| Formula | Space group | System | Functional | Result |
|---|---|---|---|---|
| ZrRu2N3 | #71 | - | PBEsol | calculated density 9.137 g cm⁻³; average nearest-neighbor distance ⟨d_NN⟩ 2.107 Å; a-axis lattice constant 3.255 Å; cell parameter along the b axis 4.332 Å; unit cell dimension c 8.646 Å; Ru-site bond length averaged over the 6 nearest neighbours 2.137 Å |
| Hg8S5Se3 | P3m1 | +1.6% uniaxial strain along [0001] | Stillinger-Weber (force field) | atomic volume 26.4 Å3/atom |